First-principles data

## monoclinic gallia, substitutional Au impurity at the Ga site (Au_Ga), charge +1, spin 1/2, on the Ga site with 6 O at a mean 2.00 Å, about C1 symmetry, nucleus: Ga with 6 O at 1.91 to 2.19 Å, 3.17 Å from the atom with the most spin
HSE06 results
nuclear quadrupole coupling constant (NQCC) of gallium-69: 16.9 MHz
electric field gradient asymmetry parameter: 0.28
Voronoi spin population of the atom: -0.002 electrons
l = 0 projected spin population in the atom's PAW sphere: -0.001 electrons
site-projected net spin of p character (PAW sphere): -0.001 electrons

## wurtzite GaN [P63mc], Ge on Ga's site next to interstitial N, charge +1, spin 1/2, about C1 symmetry, nucleus: Ga with 4 N at 1.90 to 1.93 Å, 1.9 Å from the atom with the most spin
r2SCAN on HSE06 geometries results
nuclear quadrupole coupling constant (NQCC) of gallium-69: 23.3 MHz
Voronoi spin population of the atom: 0.009 electrons